Simulation summary

the reaction CH2C(CH)CH2* → CH2C(C)CH2* + H* on Al/Cu-terminated η2-CuAl(001) (axes b < c < a); r2SCAN+rVV10//rev-vdW-DF2 (remark: not checked against measurements); energy of reaction with all species adsorbed separately: 0.73 eV
hydroxylated α-cristobalite SiO2(101) with 4.9 single silanols per nm², reaction O-AlEt2* + O3 → O-AlEt(CH2CH2-OOOH)* (oxidant's insertion; following O-H* + AlEt3 → O-AlEt2* + C2H6; the grafted Al is bonded to one O and one OH of the surface), 1.63 nm² simulation cell; r2SCAN+rVV10 (remark: not checked against measurements; a higher saddle may lie on the way; a lower path may exist; a spin crossing wasn't calculated; a structure isn't fully relaxed; an electron probably moves on adsorption; its electronic state is in doubt; one determinant describes ozone poorly; the surface has already gained unpaired spins); barrier height referenced to the adsorbed state: 0.99 eV
bilayer of GaSe-type In2SeTe (Se-In-In-Te from the bottom) in AbbA CaaC stacking, site letters run upward through the stack, cations lowercase and anions uppercase; rev-vdW-DF2 (remark: not checked against measurements); Δφ (electrostatic potential in vacuum, above minus below): 519.6 mV; wavenumber of the rigid-layer shear mode: 11.8 cm⁻¹; LB mode frequency (rigid-layer approximation): 21.3 cm⁻¹
amorphous In-Ga-Zn oxide (In:Ga:Zn = 4:1:1), In atom (bonded to 5 O at 2.09 to 2.32 Å), defect-free, quenched sample 5; r2SCAN with semicore states (remark: such values missed their lab check, which had only other elements; a learned potential made the glass); ¹¹⁵In NMR quadrupolar coupling parameter C_Q: -245 MHz
N2O* → NO* + N* on Rh(111) precovered with 9.9 CO/nm², periodic surface cell of 1.01 square nanometres; harmonic transition-state theory on optB88-vdW//rev-vdW-DF2 (remark: the same calculation in rev-vdW-DF2 missed its lab check on clean surfaces' barriers; the barrier may be too high, as the path starts above the reactants' lowest state; the barrier may be too low, as DFT didn't follow the whole path; an earlier saddle may be higher); decadic logarithm of the forward rate coefficient in s⁻¹ at 200 °C: 4.5; decadic logarithm of the forward rate coefficient in s⁻¹ at 300 °C: 5.9; decadic logarithm of the forward rate coefficient in s⁻¹ at 400 °C: 6.8; log10 of the reverse rate constant in s⁻¹ at 300 °C, per site at unit coverages: 0.8; log10(reaction probability per collision from the gas) at 300 °C, site blocking by the layer ignored: -5.0
GeSe2 (amorphous), one Xe atom, at the bottleneck of one simulation cell, centered 2.5 Å from the nearest atom of the unperturbed glass, shortest guest–host contact Xe···Se 3.16 Å; r2SCAN+rVV10 (remark: a learned potential made the glass; the top is approximate, as no saddle converged); diffusion jump length λ: 5.7 Å; net displacement of the most displaced host atom in the barrier-crossing event: 1.3 Å; hopping barrier for that one jump from its shallower minimum, using coarser settings: 0.47 eV; activation energy for that single hop out of the deeper well (coarser computational settings): 1.55 eV
amorphous In-Zn oxide (In:Zn = 5:1), In atom (bonded to 7 O at 2.10 to 2.55 Å), defect-free, quenched sample 3; LAK on r2SCAN geometries (remark: such values missed their lab check, which had only other elements; a learned potential made the glass); ¹¹⁵In NMR quadrupolar coupling parameter C_Q: 169 MHz
interstitial Cu at the (10-11) twin boundary in TaN with the WC structure, A = 0.90 nm² per solute; r²SCAN (remark: not checked against measurements); Rice-Wang embrittlement energy per solute atom, signed negative for embrittlers and positive for cohesion enhancers, solute at its lowest-energy site on either fracture surface: -4.42 eV; solute-induced change in work of separation, with the solute at its most stable site on either fracture surface: -0.78 J/m^2; fracture-surface segregation energy, lowest over the sites of both surfaces, relative to interstitial solute in bulk TaN (negative = attractive): -7.32 eV
wurtzite AlN (P63mc), Ti on Al's site next to Y on Al's site, charge 0, spin 1/2, about Cs symmetry, nucleus: Al with 4 N at 1.88 to 1.92 Å, 2.99 Å from the atom with the most spin; HSE06 (remark: the isotropic part lacks core polarization); aluminum-27 A-tensor principal value closest to zero: 19.6 MHz; intermediate-magnitude principal component of A(²⁷Al): 20.6 MHz; largest-magnitude principal component of A(²⁷Al): 22.6 MHz
a-Ga2O3, Ga atom (bonded to 5 O; to 4 O without the defect; 3.64 Å from the defect) at an O vacancy holding one H (charge -1; as H on metal; the missing O was bonded to 3 Ga; nearest metals Ga at 1.4 Å, Ga at 1.5 Å, Ga at 2.6 Å, Ga at 2.8 Å and Ga at 3.4 Å); HSE06 on r2SCAN geometries (remark: such values missed their lab check; a learned potential made the glass; the structure isn't a minimum in HSE06; metals trap two of the electrons); C_Q (e²qQ/h) of ⁷¹Ga: 16.8 MHz
an NbOI2-type monolayer of TaOF2, relaxed from a polar start; PBEsol with spin-orbit coupling (remark: not checked against measurements; rough, as the gap is nearly or fully closed; it has no polar well); S-point valence band edge referenced to the upper vacuum level: -5.595 eV; vacuum-aligned CBM at the Gamma point (top-side vacuum reference): -5.450 eV
gaseous Mo(CH3O)I3; PW6B95-D3(BJ)//ωB97X-D3(BJ) (remark: the singlet is spin-contaminated, so the true gap may be twice this); spin-state splitting (singlet minus triplet): 29.5 kJ/mol
bare β-Mo2N(001), ordered monolayer of the carboxylic acid C7H6O2 (R-COOH → RCOO* + ½ H2, R = phenyl), 3.69 molecules per nm², 2 per cell; optB88-vdW on rev-vdW-DF2 geometries (remark: this kind of calculation missed its lab check; r2SCAN+rVV10's magnetism here may be an artefact; such changes were mostly too negative; noisy by about 0.05 eV); work function shift ΔΦ on coating: -0.98 eV
Mo interstitial in a-As2Se3, net charge +4, mean of per-cell minimum-energy sites; r²SCAN (remark: this method missed its lab check; a learned potential made the glass; the guest binds to a flaw of the glass in some cells); nearest-neighbor distance of Mo: 2.33 Å
the reactant complex of the gas-phase protolysis Ir(acac)3 + CH3OH → Ir(CH3O)(acac)2 + Hacac, singlet; Hacac: acetylacetone (enol), acac: acetylacetonate; ωB97X-D3(BJ); ΔS(298 K, 1 bar) relative to separated reactants: -140.5 J/(mol K); q_Hirshfeld (first reactant fragment): 0.08 e
the product complex of the gas-phase ligand exchange Ni(CH2CHCH2)Cp + SiH2I2 → NiCpI + SiH2ICH2CHCH2, singlet; ωB97X-D3(BJ); length of the Ni–C bond that is cleaved in the reaction: 2.03 Å; MBO of the Ni–C bond that breaks in the reaction: 1.21; length of the Si–I bond that is cleaved in the reaction: 3.93 Å; MBO of the Si–I bond that breaks in the reaction: 0.00; Ni–I separation for the bond created by the reaction: 2.48 Å; nickel-iodine bond order from Mayer analysis for the bond that the reaction forms: 0.92
non-crystalline Ga-Zn oxide of metal composition Ga:Zn = 1:5, Zn atom (neighbours O at 1.90, 1.92 and 2.00 Å; H at 1.69 Å; nearest metal Zn at 2.77 Å; 1.69 Å from the defect) at interstitial H (charge -1; as H on metal; nearest metals Zn at 1.7 Å, Ga at 1.8 Å, Zn at 2.2 Å, Zn at 3.0 Å and Zn at 3.1 Å); r²SCAN (remark: not checked against measurements; a learned potential made the glass; usually not the lowest form at this charge; without the cell's charged background, about 0.2 eV higher per unit of positive charge; with the core hole its sign may differ); initial-state zinc 1s core-electron binding energy minus its mean value in the film without defects: 0.16 eV; defect-induced initial-state shift in the Zn 1s binding energy of the same atom: 0.12 eV
clean Ge(100)-p(2×2) surface with asymmetric dimers, surface Ge atom (bonded to 3 Ge, and to N of the adsorbate; 0.5 Å below the adsorbate-free surface's top heavy atom; one of 2 alike) beside intact adsorbed ZrCp(NMe2)3, surface concentration Γ = 0.78 nm⁻²; r2SCAN on r2SCAN+rVV10 geometries; ground-state Bader charge of Ge: 0.27 e; Bader charge of Ge with the core hole (hole charge included): 0.06 e; difference between the highest and lowest initial-state Ge 3d5/2 shifts of like atoms: 0.10 eV
GeS2 (amorphous), reaction Ge-S + H2S → Ge-SH + H-S of one molecule with one Ge-S bond, mean value for 3 representative bonds; rev-vdW-DF2 on r2SCAN+rVV10 geometries (remark: barely checked against measurements; a learned potential made the glass; probably about 0.2 eV too low, to judge by coupled cluster on molecules); energy of the transition state with respect to the separated reactants (free molecule and glass): 1.06 eV; barrier height from the molecule's lowest-energy configuration adjacent to the bond: 0.88 eV
4H-SiC(000-1), with one H on each top C atom, after replacing 6.1 H per nm² by I, reaction H(surface) + 1/2 I2(g) → I(surface) + 1/2 H2(g), 0.98 nm² cell; r2SCAN+rVV10 (remark: this method missed its lab check on metals; on the hexagonally stacked one of this polytype's two terraces); mean ΔE_rxn from zero up to this coverage: 0.72 eV
wurtzite ZnO (P63mc), Cu on Zn's site next to interstitial H, net spin 1 μB at charge +1 and 0 μB at charge 0; HISS; offset ΔQ of the potential energy curve minima for charge states +1 and 0: 2.66 amu^½ Å; max. atomic displacement, +1/0: 0.27 Å
monoclinic zirconium oxide (P21/c), (Cl_O + Hf_Zr) complex, charge 0, spin 1/2, on the O site with 3 Zr at a mean 2.09 Å, about C1 symmetry, nucleus: Zr with 7 O at 2.03 to 2.32 Å, 4.02 Å from the atom with the most spin; PBEsol on HSE06 geometries; Voronoi spin population of the atom: 0.035 electrons
hafnon (hafnium(IV) silicate), Gd_Si; DD-RSH-CAM; shortest Gd–O bond length, q = 0: 2.05 Å; Gd dopant offset from the lattice site at q = 0: 0.57 Å; shortest Gd–O bond length, q = -1: 2.05 Å; Gd dopant offset from the lattice site at q = -1: 0.48 Å
1T-hafnium(IV) sulfide (P-3m1), Pt_i, μ_i = μ_i(pure element) for every species; r2SCAN+rVV10 with HSE06 band edges (remark: a lower state may be missing; not checked against measurements); formation energy for E_F in the middle of the band gap: 0.82 eV; ground-state defect charge for E_F − E_V = E_g/2: 0.00 e